hydroxylated α-cristobalite SiO2(101) (single silanols, 4.9 OH/nm²), band of the C-O stretch of O bonded to C and Hf (mixed with the rock of CH3 bonded to C; the higher in wavenumber of 2 such; one mode per cell) at the reacting site after the step O-H* + Hf(OiPr)4 → O-Hf(OiPr)3* + iPrOH, cell area 1.6 nm²
functional: r²SCAN+rVV10
remark: the product may have lower forms
average bond length for the stretching mode: 1.420 Å
longitudinal interatomic force constant (Cartesian IFC) of the bond: 16.9 eV/Å²
assigned motion's contribution to the vibrational band: 43 %

reconstructed clean m-HfO2(001) surface, subsequently with O exchanged for 2 Br (2.8 per nm²), recoil ejection of HfBr from the surface, single trajectory, 15.04 eV kick to the whole HfBr group along the outward normal (3 Hf-O and 1 Hf-Br surface bonds, Hf 2.47 Å below the topmost atom), 1.06 nm² cell at 0 K, fragment taken as the kicked atoms with the ligands they carried, less any lost on the way
functional: r²SCAN molecular dynamics
remark: may be off, as the trajectory didn't conserve energy well
magnetic moment within the departing fragment's atomic spheres at 190.48 fs: 0.00 Bohr magnetons

wurtzite GaN, Mn_Ga–Sn_Ga, spin state with total moment 3 μB for defect charge +2 and 4 μB for defect charge +1
functional: DFT-r2SCAN
remark: the pair isn't bound at some charges; such values missed their lab check
lattice relaxation energy in charge state +2, starting from the relaxed structure of charge state +1: 0.54 eV
SHR in charge state +2, from the geometry of charge state +1: 11
effective phonon energy ħΩ in charge state +2, along the +2/+1 configuration coordinate: 42 meV
lattice relaxation energy in charge state +1, starting from the relaxed structure of charge state +2: 0.63 eV
SHR in charge state +1, from the geometry of charge state +2: 13
effective phonon energy ħΩ in charge state +1, along the +2/+1 configuration coordinate: 44 meV

wurtzite AlN (space group P63mc), C_N–Sc_Al, ground-state configuration in each charge state
functional: DD-r²SCAN
remark: not checked against measurements
lowest principal value of the force dipole tensor at defect charge q = 0 (positive when it dilates the crystal): 7.4 eV
middle principal value of the elastic dipole tensor Pij at q = 0 (positive = expands the crystal): 18.2 eV
largest eigenvalue of the defect force-dipole tensor at charge 0 (positive when the defect expands the lattice): 18.2 eV

amorphous form of Ga2O3, O atom (bonded to 3 Ga; 3.14 Å from the defect) at an O vacancy (charge +2; the missing O was bonded to 3 Ga; nearest metals Ga at 1.9 Å, Ga at 2.4 Å, Ga at 2.7 Å, Ga at 3.0 Å and Ga at 3.2 Å)
functional: DFT-r2SCAN
remark: not checked against measurements; a learned potential made the glass; without the cell's charged background, about 0.2 eV higher per unit of positive charge; with the core hole its sign may differ
initial-state O 1s core-level binding energy shift relative to the O average in the defect-free film: 0.37 eV
initial-state O 1s core-level binding energy shift relative to the same atom in the defect-free structure: 0.02 eV

zinc-blende GaAs (space group F-43m), Be_Ga–V_As, charge +1, spin 1/2, about Cs symmetry, nucleus: As with 4 Ga at 2.45 to 2.46 Å, 6.19 Å from the atom with the most spin
functional: r²SCAN on HSE06 geometries
remark: this charge is never the stable one; the isotropic part lacks core polarization; in a test radical the isotropic part was over 25% off the all-electron value
A_iso(⁷⁵As): 30.0 MHz
⁷⁵As dipolar hyperfine coupling A_dip (A∥ = A_iso + 2A_dip): 4.79 MHz

a-In–Ga–Zn–O with cation ratio In:Ga:Zn = 2:1:2, O atom (neighbours Ga at 1.91 Å (which has 4 O), In at 2.20 Å (5 O), In at 2.30 Å (6 O), In at 2.50 Å (6 O); 2.46 Å from the defect) at an O vacancy holding one H (charge +1; as H on metal; the missing O was bonded to 2 In and 1 Ga; nearest metals In at 2.0 Å, Ga at 2.0 Å, In at 2.1 Å, Ga at 3.2 Å and Zn at 3.6 Å)
functional: LAK ΔSCF on r²SCAN geometries
remark: not checked against measurements; a learned potential made the glass; includes a lasting rearrangement of the glass; without the cell's charged background, about 0.2 eV higher per unit of positive charge
ΔBE(O 1s) relative to the O mean in the defect-free film: -0.04 eV

InGaZnO4 quenched into the amorphous state at 270 K ps⁻¹, H on metal at an O vacancy holding one H (charge -1; with two electrons trapped on metals)
functional: LAK on r²SCAN geometries
remark: such values missed their lab check, which had only other elements; a learned potential made the glass; most sites may ionize in a larger cell; some sites aren't minima in HSE06; some sites include a lasting rearrangement of the glass; most sites are probably less stable than at charge +1
²H NQCC magnitude abs(C_Q), averaged over the 3 sites where it is bonded to 2 Zn: 0.071 MHz

Mn_5 on clean β-Mo2N(001), most stable 3D or vertical isomer
functional: DFT-PBEsol
minimum Mn-Mn interatomic distance in the cluster: 2.33 Å
d_min(N_surf): 1.90 Å
net Bader charge of the cluster: 0.66 e
net Hirshfeld spin moment of the cluster: 10.3 Bohr magnetons
cluster–substrate binding energy excluding the relaxation of the detached cluster (positive = bound): 10.82 eV

elementary step Ir(cyclo[C(CH2)CHCHCHCH])(ads) → Ir(ads) + cyclo[C(CH2)CHCHCHCH](ads) on the Ir(100) surface
functional: harmonic transition-state theory on RPBE//rev-vdW-DF2
remark: an adsorbate's ring lies on the surface, and has nearly left its metal
log10 of the rate constant of the forward reaction in s⁻¹ at 200 °C: -3.5
log10 of the rate constant of the forward reaction in s⁻¹ at 300 °C: -0.5
log10 of the rate constant of the forward reaction in s⁻¹ at 400 °C: 1.5

the reaction SiCH3* → CH3* + Si* on Co/Si-terminated CoSi2(110)
functional: harmonic transition-state theory on rev-vdW-DF2
remark: this method missed its lab check on barriers
log10 of the rate constant of the forward reaction in s⁻¹ at 200 °C: -3.4
log10 of the rate constant of the forward reaction in s⁻¹ at 300 °C: -0.6
log10 of the rate constant of the forward reaction in s⁻¹ at 400 °C: 1.4
log10 of the reverse rate constant in s⁻¹ at 300 °C, per site at unit coverages: 5.8

4H-SiC, Mg_Si–S_C, ground-state configuration in each charge state
functional: DD-r²SCAN
remark: not checked against measurements
lowest principal value of the force dipole tensor at defect charge q = +1, Fermi level at the top of the valence band (positive when it dilates the crystal): 13.7 eV
intermediate principal component of the defect elastic dipole in charge state +1, Fermi energy at the valence-band maximum, positive for a defect that expands the host: 24.0 eV
maximum principal elastic dipole, charge +1, EF − E_VBM = 0 (positive for expansion): 29.9 eV

tetragonal rutile SnO2, Ga_Sn–V_O, net charge +2, electron spin 1/2, roughly Cs local symmetry
functional: DFT-HSE06
combined contribution of all gallium atoms to the net spin magnetisation: -0.01 electrons
combined contribution of all oxygen atoms to the net spin magnetisation: 1.02 electrons
combined contribution of all tin atoms to the net spin magnetisation: -0.01 electrons

outward hopping of O at the Sc termination of ScSi(010), with c < a < b, 5.2 oxygen atoms per square nanometre adsorbed (3 per cell), the most weakly bound one diffusing from its most stable site between 2.15 and 4.3 Å deep to its most stable site up to 2.15 Å deep, the others staying on the surface
functional: RPBE on rescaled rev-vdW-DF2 geometries
remark: not checked against measurements; metastable, as a structure with a displaced host atom lies lower; the saddle leads to a state with a displaced host atom
overall ΔE‡ (no ZPE correction): 0.63 eV

clean TiN(100), reacted SiH3Cl (split into SiH3 (on N and Ti) and Cl (on Ti)), surface coverage 0.86 nm⁻²
functional: r²SCAN on r²SCAN+rVV10 geometries
remark: other products may be lower
work function after adsorption: 3.43 eV

amorphous Al2O3 with 7.2 OH per nm², Zr atom (bonded to 4 N, and to O of the surface) of intact adsorbed Zr(NMe2)4, coverage 0.45 per nm²
functional: r²SCAN ΔSCF on r²SCAN+rVV10 geometries
remark: not checked against measurements; one small patch, and a learned potential made the glass; the surface is metastable, as it has a lower form; at best metastable, as a reacted form is lower; less sure for a transition metal in a compound
ΔBE(Zr 3d5/2) relative to Zr bonded to 4 N in gas-phase Zr(NMe2)4: 0.63 eV
initial-state part of the Zr 3d5/2 shift (relative to Zr bonded to 4 N in gaseous Zr(NMe2)4): 1.30 eV
final-state (screening) part of the Zr 3d5/2 shift (relative to Zr bonded to 4 N in gaseous Zr(NMe2)4): -0.67 eV

polar orthorhombic (Pca21) HfO2 with Pr on 18.8% of the cation sites and compensating vacancies on 4.69% of the O sites, stress-free, one quasi-random Hf26Pr6O61 cell, single domain, axis 1 the long one and 3 along the polarization as counted from fluorite
functional: DFT-r2SCAN
remark: not checked against measurements; the polar phase is strongly distorted
second-order elastic constant C44: 76 GPa
second-order elastic constant C55: 67 GPa
second-order elastic constant C66: 88 GPa

aqueous [Y(C2H7O7P2)(H2O)6]²⁺, square antiprismatic, singlet, ligand bound by 2 phosphoryl O, protonated at alcohol O and phosphoryl O ×3; ligand, in any protonation state: 1-hydroxyethane-1,1-diphosphonate
functional: ωB97M-V/SMD//B3LYP-D4 with 12 explicit outer waters
intrinsic atomic orbital charge summed over the explicit outer waters: 0.67 e

V_O–2F complex near the interface of a-ZrO2 on a-Al2O3, 0.1 Å into the a-Al2O3 from interface 1
functional: DFT-r2SCAN
remark: one site in one model; a nearby site is lower; a lower state of another sort isn't counted; its depth differs with its charge; not checked against measurements
binding energy against dissociation into 2 free F atoms (positive = bound), with charge 0 conserved: 12.87 eV

the aqueous cleavage of the Si-N bond of Si(NHSiH3)2(NH2)-NHSiH3 (a cluster model of silicon nitride) by HF2⁻ with NH4⁺, 3 further explicit waters, etchant at 1 mol/L, its parts already together, associative path
functional: PBE0-D3(BJ)/SMD//B3LYP-D4
remark: this method missed its lab check
reactant-complex free energy at 25 °C, referenced to the free reactants: -6.4 kJ mol⁻¹
Gibbs free energy change at 25 °C from the separated reactants to transition state 1 (Si-F bond-forming step): 31.0 kJ mol⁻¹
relative Gibbs energy of intermediate 1 (adduct, 25 °C, separated reactants = 0): -31.4 kJ mol⁻¹
relative Gibbs energy of TS2 (hydrogen transfer, 25 °C, separated reactants as zero): -0.5 kJ mol⁻¹
Gibbs free energy change from the separated reactants to the second intermediate, an adduct, at 25 °C: 2.2 kJ mol⁻¹
relative Gibbs energy of the third transition state (hydrogen transfer, 25 °C, separated reactants = 0): 8.6 kJ mol⁻¹

interstitial Ir in a bond-switching model of normal-density amorphous SiO2, charge +3, Fermi level at the gap centre, ⟨lowest-energy site⟩ averaged over the simulation cells
functional: PBEsol on r²SCAN geometries
remark: not checked against measurements; the glass is a bond-switching model
E_sol vs. bulk Ir: 11.80 eV
insertion energy relative to an isolated Ir atom: 3.43 eV

a-In–Ga–Zn–O with cation ratio In:Ga:Zn = 5:1:3, O atom (bonded to 1 In and 2 Ga; 3.53 Å from the defect) at interstitial H (charge +1; as a hydroxyl; nearest metals In at 2.6 Å, In at 2.6 Å, In at 2.7 Å, In at 2.7 Å and In at 2.8 Å)
functional: DFT-r2SCAN
remark: not checked against measurements; a learned potential made the glass; without the cell's charged background, about 0.2 eV higher per unit of positive charge; with the core hole its sign may differ
initial-state O 1s core-level binding energy shift relative to the O average in the defect-free film: -0.33 eV
initial-state O 1s core-level binding energy shift relative to the same atom in the defect-free structure: -0.07 eV

antipolar orthorhombic (Pbca) Hf0.5Zr0.5O2 with Mg on 6.25% of the cation sites and W on 6.25% of the cation sites, stress-free, one quasi-random Hf14Zr14Mg2W2O64 cell
functional: DFT-r2SCAN
remark: not checked against measurements
shortest pseudocubic lattice parameter: 5.005 Å
intermediate pseudo-cubic cell parameter: 5.068 Å
longest edge of the pseudocubic cell: 5.227 Å

gaseous InMe2(StBu), name: (tert-butanethiolato)dimethylindium
functional: G0W0@ωB97X-D3(BJ)//ωB97X-D3(BJ)
remark: not checked against measurements
electron binding energy of occupied level 8, numbered downward from the highest with degenerate levels taken together: 13.8 eV
electron binding energy of occupied level 9, numbered downward from the highest with degenerate levels taken together: 14.1 eV
electron binding energy of occupied level 10, numbered downward from the highest with degenerate levels taken together: 15.3 eV
electron binding energy of occupied level 11, numbered downward from the highest with degenerate levels taken together: 17.6 eV
electron binding energy of occupied level 12, numbered downward from the highest with degenerate levels taken together: 21.2 eV
electron binding energy of occupied level 13, numbered downward from the highest with degenerate levels taken together: 21.5 eV

bare MgO(100), surface Mg atom (bonded to 5 O, and to F of the adsorbate; 0.3 Å above the adsorbate-free surface's top heavy atom) beside reacted XeF2 (split into Xe (with no bond to the surface) and 2 × F (on Mg)), coverage 0.71 per nm²
functional: PBEsol ΔSCF on r²SCAN+rVV10 geometries
remark: its lab check passed, but had no case like this; other products may be lower
Mg 2p3/2 binding energy shift relative to the substrate peak: 0.74 eV

Ga-Zn-O in the amorphous phase (Ga:Zn at. ratio 5:1), Zn atom (bonded to 5 O; 3.16 Å from the defect) at an O vacancy (charge 0; the missing O was bonded to 3 Ga; nearest metals Ga at 1.5 Å, Ga at 1.8 Å, Ga at 2.4 Å, Zn at 3.2 Å and Ga at 3.5 Å)
functional: HSE06 on r²SCAN geometries
remark: such values missed their lab check; a learned potential made the glass
⁶⁷Zn quadrupolar coupling constant C_Q: -25.5 MHz

otherwise hydrogen-saturated 2×1 silicon (001) surface, band of the symmetric Ge-H stretch of GeH3 bonded to Ge (one mode per cell) at the reacting site after the step Ge2H6(g) → GeH3* + GeH3* (at the two atoms of one dimer (bare Si and bare Ge)), cell area 2.4 nm²
functional: r²SCAN+rVV10
remark: the product may have lower forms
harmonic frequency: 2120 cm-1
0→1 transition wavenumber (Morse oscillator estimate): 2042 cm-1
ω_harm (D in place of H): 1503 cm-1

hydroxylated (-111) surface of monoclinic ZrO2 with 4.5 bridging OH groups per nm², N atom (bonded to 2 C and Hf, and to Zr of the surface; one of 2 alike) of intact adsorbed Hf(NMe2)4, surface coverage 0.75 nm⁻²
functional: r²SCAN ΔSCF on r²SCAN+rVV10 geometries
remark: its lab check passed, but had no case like this; a bond of the surface opens
N 1s BE (vs. E_vac of the adsorbate-free surface, one-point calibration to experiment): 402.41 eV

elementary step CHCHCCHCHC* + * → CHCHCCH* + CHC* on Rh(100)
functional: RPBE//rev-vdW-DF2
remark: not checked against measurements
ΔE_rxn (species adsorbed separately): -0.10 eV

Zn4SeS3 (space group P-43m), interstitial Pt, an ordered alloy
functional: r²SCAN with HSE06 band edges
remark: a lower state may be missing
E_ZPL (electron capture, initial charge +1): 2.24 eV
Franck–Condon relaxation energy on electron trapping by the +1 charge state: 0.29 eV
mean phonon energy of the q → q − 1 electron-capture transition with q = +1: 33 meV
lower limit on the Huang–Rhys factor for electron capture by a center of charge +1: 8.7
classical barrier height Eb for radiationless electron capture at defect charge +1: 3.28 eV
emission linewidth at room temperature for electron capture by the +1 charge state: 0.31 eV

a-In–Ga–Zn–O with cation ratio In:Ga:Zn = 1:4:1, O atom (bonded to 1 In and 2 Ga; 3.75 Å from the defect) at interstitial H (charge -1; as a hydroxyl; nearest metals Ga at 2.3 Å, Ga at 2.5 Å, Ga at 2.5 Å, Ga at 2.9 Å and In at 3.3 Å)
functional: DFT-r2SCAN
remark: not checked against measurements; a learned potential made the glass; metals trap two of the electrons, and in HSE06 such forms are almost never as stable as charge +1; includes a lasting rearrangement of the glass; without the cell's charged background, about 0.2 eV higher per unit of positive charge; with the core hole its sign may differ
initial-state O 1s core-level binding energy shift relative to the O average in the defect-free film: -0.22 eV
initial-state O 1s core-level binding energy shift relative to the same atom in the defect-free structure: 0.14 eV

Al(N(CH3)2)3* → Al(N(CH3)2)2* + N(CH3)2* step on Al3Sc(111) with mixed Al/Sc termination and a preadsorbed Br layer of 7.9 atoms nm⁻², surface cell area 2.03 nm²
functional: optB88-vdW//rev-vdW-DF2
remark: the same calculation in rev-vdW-DF2 missed its lab check on clean surfaces' barriers; the surface itself rearranges; the layer rearranges into a higher form than its reference, and a lower one may exist; only an estimate, as no saddle converged
energy barrier for the surface reaction from the adsorbed initial state: 2.07 eV
apparent activation barrier, referenced to the gas-phase reactant: 1.09 eV